CsKRb2Br4F4 (Amm2); GAM (remark: doubtful: it includes the strain energy of another functional's geometry); mixing enthalpy with respect to I4mm CsRbBr2F2 and I4mm KRbBr2F2 6.506 meV/atom